With HSE06, we obtain for Zn3N2 (space group P-3m1) (remark: without LO-TO splitting) a highest optical phonon frequency at Γ of 427 1/cm.